First-principles data

formula; space group; system; functional; average DOS within approximately ±0.2 eV of the Fermi level [states/eV per atom]
hexagonal Ti3Co2Au3; P-62m; (10-10) facet, 5.9-Å-thick slab; HSE06; 0.553